Sr2Ca (P-3m1) / r2SCAN meta-GGA / cohesive energy 1.90 eV/atom / states at Fermi level 0.42 per eV per atom / unenhanced Sommerfeld coefficient 2.94 mJ/(mol K²) / density 2.28 g/cm³
SrLaGa (Cmcm) / r2SCAN meta-GGA / cohesive energy 3.28 eV/atom / states at Fermi level 0.63 per eV per atom / unenhanced Sommerfeld coefficient 4.47 mJ/(mol K²) / density 4.43 g/cm³
Ca₂La₃Zn₃ (Immm) / r2SCAN meta-GGA / cohesive energy 2.75 eV/atom / states at Fermi level 0.73 per eV per atom / unenhanced Sommerfeld coefficient 13.76 mJ/(mol K²) / density 4.80 g/cm³
LiPb2CeSe4 (P2/m) / r²SCAN+rVV10 / cohesive energy 4.13 eV/atom / density 6.68 g/cm³
Ba₂CaZn₂ (P4/mbm) / r2SCAN meta-GGA / cohesive energy 1.92 eV/atom / states at Fermi level 0.73 per eV per atom / unenhanced Sommerfeld coefficient 8.60 mJ/(mol K²) / density 4.01 g/cm³
LiPuNS (R3̄m) / r2SCAN meta-GGA / cohesive energy 4.80 eV/atom / density 7.61 g/cm³